Computed values

Formula & Symmetry & Case & Method & Remark & Result \\
\hline
elementary step CH2CH(CH2)NC(CH3)NC(CH2)CH2* + * → CH3CNCH(CH2)CH2* + CH2C(CH2)N* on Al-terminated NiAl(100) & - & - & harmonic transition-state theory on optB88-vdW//rev-vdW-DF2 & the same calculation in rev-vdW-DF2 missed its lab check on barriers & log10 of the forward rate constant in s⁻¹ at 200 °C 3.6; log10 of the forward rate constant in s⁻¹ at 300 °C 5.2; log10 of the forward rate constant in s⁻¹ at 400 °C 6.3; log10 of the backward rate constant in site⁻¹ s⁻¹ at 300 °C and unit coverages -3.4 \\
an In dangling bond (backed by two As and two O) near the interface of Al2O3 on In-terminated InAs(001) & - & 1.0 Å into the InAs from interface 1, the upper cation-terminated (001) face of InAs against Al2O3, total charge +1, reaction: In-H + H on an anion → bare In + H2 & r2SCAN + harmonic transition-state theory & one path at one site in one model; may include a change elsewhere in the stack; only H's modes are counted, with one too many at the saddle; no tunnelling; not checked against measurements & hydrogen-to-deuterium isotope effect on the backward reaction rate at 125 °C 0.7; hydrogen-to-deuterium isotope effect on the backward reaction rate at 400 °C 0.9 \\
ZnO & P63mc & wurtzite structure, under a constant hydrostatic tension of 2 GPa, in tension along [2-1-10], other stresses relaxed, stress and strain counted from the hydrostatic state & r2SCAN meta-GGA & - & dilatation at 1% applied strain in tension 0.3 %; dilatation at 2.5% applied strain in tension 0.6 %; dilatation at 5% applied strain in tension 1.1 %; dilatation at 7.5% applied strain in tension 1.3 %; dilatation at 10% applied strain in tension 1.4 %; dilatation at 12.5% applied strain in tension 1.2 % \\
aqueous oxidation of the Si-Si bond of SiH2(NH2)-SiH3 (a cluster model of silicon-rich nitride) by HO2⁻ & - & reactants plus 3 explicit H2O, etchant conc. 1 M, multistep oxidative route & PBE0-D3(BJ)/SMD//B3LYP-D4 & this method missed its lab check; the change with temperature is unreliable; probably overstates the barrier, as another protonated group would leave first & log₁₀(k_TST/s⁻¹) per bond (80 °C, [etchant] = 1 M) 5.4 \\
a shorted capacitor of wurtzite Al0.67Sc0.33N (0001) between Ti-ended TiN(111) electrodes & - & 8 cation planes thick, ordered alloy with zigzag chains of the rarer cation, rock-salt TiN strained to fit the film, abrupt single-domain model, with Pt in place of the metal of the electrode's first plane at its top interface, polarized toward the top interface, planes counted from the interface that the polarization points away from & r2SCAN+rVV10 & not checked against measurements; the electrode is strained by up to 5.6%; an electrode reconstructed & average cation Bader charge in cation layer 7 2.23 e; average cation Bader charge in cation layer 8 2.17 e \\
alpha-Al2O3 & - & substitutional C impurity at the O site neighboring a substitutional Y impurity at the Al site (C_O–Y_Al), charge -1, spin 1/2, about C1 symmetry, nucleus: O with 4 Al at 1.85 to 1.96 Å, 2.65 Å from the atom with the most spin & r2SCAN on HSE06 geometries & in a test radical the isotropic part was over 25% off the all-electron value & isotropic hyperfine parameter a for ¹⁷O -25.2 MHz; ¹⁷O anisotropic HFCC A_aniso (A∥ = A_iso + 2A_aniso) -4.57 MHz \\
Hf_Si in ZrSi2(021) (Si termination, depth 5.3 Å) & - & axis convention c < a < b & rev-vdW-DF2 & this method missed its lab check on pure metals & substitution energy E_sub (Hf on the Si site, elemental solid reference states) 2.23 eV \\
Mo & Im-3m, No. 229 & ordered alloy with Li substituting for 1 of 16 Mo atoms, charge-neutral Mo15Li cell with Pm-3m symmetry, uniaxial tensile loading along [100], all other stress components relaxed to zero & RPBE & - & true stress σ at a tensile strain of 1% 3.09 GPa; true stress σ at a tensile strain of 2.5% 7.36 GPa; true stress σ at a tensile strain of 5% 13.4 GPa; true stress σ at a tensile strain of 7.5% 18.2 GPa; true stress σ at a tensile strain of 10% 21.8 GPa; true stress σ at a tensile strain of 12.5% 23.6 GPa \\